Simulation summary

alpha-quartz SiO$_{2}$, F$_{\mathrm{i}}$–Mg$_{\mathrm{Si}}$ center, charge -2, spin 1/2, about C1 symmetry, nucleus: O with 1 Si at 1.67 Å and 1 Mg at 2.19 Å, part of the defect and with the most spin; HSE06; smallest-magnitude principal value of the ¹⁷O hyperfine tensor: 87.0 MHz; ¹⁷O HFC principal value A$_{ii}$ (second largest in magnitude): 89.7 MHz; oxygen-17 hyperfine interaction tensor eigenvalue farthest from zero: -308 MHz; core spin-polarisation contribution to A$_{iso}$(¹⁷O): 111 MHz
m-HfO$_{2}$, Cr$_{\mathrm{Hf}}$ defect, charge 0, spin 1, about C1 symmetry, nucleus: O with 1 Cr at 1.80 Å and 2 Hf at 2.14 to 2.18 Å, 1.8 Å from the atom with the most spin; HSE06; smallest-magnitude principal value of the ¹⁷O hyperfine tensor: -6.56 MHz; ¹⁷O HFC principal value A$_{ii}$ (second largest in magnitude): 8.27 MHz; oxygen-17 hyperfine interaction tensor eigenvalue farthest from zero: 16.3 MHz; core spin-polarisation contribution to A$_{iso}$(¹⁷O): -3.28 MHz